DFT results

formula	system	theory	remark	result
bare Ru(0001)	surface Ru atom (bonded to 9 Ru, and to N of the adsorbate; 0.1 Å above the adsorbate-free surface's top heavy atom) beside intact adsorbed BuNH2, coverage 0.99 per nm²	r²SCAN ΔSCF on r²SCAN+rVV10 geometries	its lab check passed, but had no case like this	Ru 3d5/2 core-level binding energy relative to EF (calibrated against one experimental peak) 279.83 eV; Ru 3d5/2 core-level shift with respect to the substrate line -0.16 eV; Ru 3d5/2 core-level shift excluding final-state screening, relative to the same line of the substrate -0.14 eV; final-state (screening) contribution to the Ru 3d5/2 binding energy shift from the substrate line -0.02 eV
bare (110) face of RuAl	surface Ru atom (bonded to H, 6 Al and 4 Ru; level with the adsorbate-free surface's top heavy atom) beside intact adsorbed SiH3(NiPr2), coverage = 1.00/nm2	RPBE ΔSCF on r²SCAN+rVV10 geometries	its lab check passed, but had no case like this; its calibration, in a metal, may not carry over; at best metastable, as a reacted form is lower	Ru 3d5/2 core-level binding energy relative to EF (calibrated against one experimental peak) 278.65 eV